Computed values

Calculations on Rb2AgTaSe4 (C2) with r2SCAN yield a ρ of 4.77 g/cc, an energy above the convex hull of competing phases of 21 meV per atom and a cohesive energy Ec of 3.89 eV per atom.
Experiment gives LaB3O6 (C2/c) a density of 4.219 g/cm³ (single crystal, calculated from X-ray cell). With r2SCAN, we obtain for LaB₃O₆ (R3, no. 146) a ρ of 5.08 g/cc and a cohesive energy Ec of 6.91 eV per atom.
With r2SCAN+U, we obtain for Yb₆Ni₃Al₇O₂₄ (I4₁/a, no. 88) a ρ of 6.92 g/cc and an energy above the convex hull of competing phases of 33 meV per atom.
With r2SCAN+rVV10, we obtain for Gd₂CBr (P6₃/mmc, no. 194) a ρ of 7.96 g/cc, an energy above the convex hull of competing phases of -60 meV per atom, a cohesive energy Ec of 5.59 eV per atom and a density of states at the Fermi level of 0.25 per eV per atom.
Calculations on BaNiGe (Pnma, no. 62) with PBE yield a ρ of 5.82 g/cc, an energy above the convex hull of competing phases of -44 meV per atom, a cohesive energy Ec of 3.96 eV per atom and a density of states at the Fermi level of 0.68 per eV per atom.
With r2SCAN, we obtain for BaCoN (P6₃/mmc, no. 194) a ρ of 4.83 g/cc and a cohesive energy Ec of 4.39 eV per atom.
Calculations on Ba₃Y₄O₉ (R32, no. 155) with r2SCAN yield a ρ of 5.55 g/cc, an energy above the convex hull of competing phases of 24 meV per atom and a cohesive energy Ec of 6.47 eV per atom.
Calculations on Fe2Hf5O13 (C2/m) with PBE yield a ρ of 7.25 g/cc and a cohesive energy Ec of 6.95 eV per atom.
Calculations on Ca₂NdPbN (P4/mmm, no. 123) with PBE yield a ρ of 6.07 g/cc and a density of states at the Fermi level of 0.05 per eV per atom.
Calculations on Rb2NbVBr6 (P-6m2) with r2SCAN+U+rVV10 yield a ρ of 4.41 g/cc.
With r2SCAN, we obtain for ScZrTi2N5 (Cm) a ρ of 4.48 g/cc, an energy above the convex hull of competing phases of 69 meV per atom and a cohesive energy Ec of 6.55 eV per atom.
Measurements on FeNi (tetrataenite, P4/mmm) find a density of 8.275 g/cm³ (calculated from cell). With r2SCAN, we obtain for L10 FeNi (P4/mmm, no. 123) a ρ of 8.52 g/cc, an energy above the convex hull of competing phases of -9 meV per atom, a cohesive energy Ec of 4.76 eV per atom and a density of states at the Fermi level of 0.61 per eV per atom.
In experiments on Pd2Sb (naldrettite, Cmc21), the density is 10.694 g/cm³ (calculated from X-ray cell). Calculations on Pd2Sb (Pnma) with r2SCAN yield a ρ of 10.61 g/cc, an energy above the convex hull of competing phases of 41 meV per atom, a cohesive energy Ec of 3.99 eV per atom and a density of states at the Fermi level of 0.48 per eV per atom.
With PBE, we obtain for MoNi₈ (I4/mmm, no. 139) a ρ of 9.23 g/cc, an energy above the convex hull of competing phases of -2 meV per atom, a cohesive energy Ec of 4.98 eV per atom and a density of states at the Fermi level of 1.25 per eV per atom.
Calculations on Co3O5Cl (P31m) with r2SCAN+rVV10 yield a ρ of 4.71 g/cc, an energy above the convex hull of competing phases of 164 meV per atom and a cohesive energy Ec of 4.41 eV per atom.
Calculations on BaMn₇O₁₂ (Pm, no. 6) with r2SCAN yield a ρ of 4.67 g/cc, an energy above the convex hull of competing phases of 58 meV per atom and a cohesive energy Ec of 5.09 eV per atom.
With r2SCAN, we obtain for LiCuS (F-43m, no. 216) a ρ of 4.03 g/cc, an energy above the convex hull of competing phases of 29 meV per atom and a cohesive energy Ec of 3.65 eV per atom.
With PBE, we obtain for Gd2ZnSeS3 (Pc) a ρ of 5.76 g/cc and a cohesive energy Ec of 4.54 eV per atom.
Calculations on Li₃TaO₄ (C2/m, no. 12) with r2SCAN yield a ρ of 5.92 g/cc and a cohesive energy Ec of 5.66 eV per atom.
With r2SCAN, we obtain for RbBa2Nb3O10 (Cm) a ρ of 5.53 g/cc, an energy above the convex hull of competing phases of 46 meV per atom and a cohesive energy Ec of 6.28 eV per atom.
With r2SCAN+rVV10, we obtain for K2AuRhCl6 (Fm-3m) a ρ of 4.04 g/cc, an energy above the convex hull of competing phases of 97 meV per atom and a cohesive energy Ec of 3.23 eV per atom.
With PBE, we obtain for TiV₂Mn (F-43m, no. 216) a ρ of 6.36 g/cc, an energy above the convex hull of competing phases of 76 meV per atom, a cohesive energy Ec of 5.05 eV per atom and a density of states at the Fermi level of 1.26 per eV per atom.
Calculations on CaPtSb₂ (P4/nmm, no. 129) with r2SCAN yield a ρ of 8.06 g/cc, an energy above the convex hull of competing phases of 149 meV per atom, a cohesive energy Ec of 3.95 eV per atom and a density of states at the Fermi level of 0.41 per eV per atom.
Calculations on Nb₄Ru₃ (R-3, no. 148) with PBE yield a ρ of 9.89 g/cc, a cohesive energy Ec of 7.10 eV per atom and a density of states at the Fermi level of 1.18 per eV per atom.
With r2SCAN+rVV10, we obtain for ScHf₂Cl₇ (P312, no. 149) a ρ of 4.52 g/cc, an energy above the convex hull of competing phases of 22 meV per atom and a cohesive energy Ec of 4.79 eV per atom.
With r2SCAN+U, we obtain for Ca₄NiO₅ (R-3m, no. 166) a ρ of 3.91 g/cc and an energy above the convex hull of competing phases of 49 meV per atom.
With PBE, we obtain for SbBO₃ (C2, no. 5) a ρ of 3.13 g/cc, an energy above the convex hull of competing phases of 25 meV per atom and a cohesive energy Ec of 5.49 eV per atom.
With r2SCAN, we obtain for Mn₂Fe₂Se₅ (Cm, no. 8) a ρ of 4.51 g/cc, an energy above the convex hull of competing phases of 110 meV per atom and a cohesive energy Ec of 3.69 eV per atom.
With PBE, we obtain for Cs₂MoRe₂As₃ (Amm2, no. 38) a ρ of 7.06 g/cc, an energy above the convex hull of competing phases of -45 meV per atom, a cohesive energy Ec of 4.39 eV per atom and a density of states at the Fermi level of 0.16 per eV per atom.
Calculations on MnCrO3 (Pna21) with r2SCAN+U yield a ρ of 5.30 g/cc.
With r2SCAN+rVV10, we obtain for AcAlCl6 (P-4) a ρ of 2.89 g/cc and a cohesive energy Ec of 4.23 eV per atom.
With r2SCAN, we obtain for Li₅CuO₃ (C2/m, no. 12) a ρ of 3.07 g/cc, an energy above the convex hull of competing phases of 27 meV per atom and a cohesive energy Ec of 3.98 eV per atom.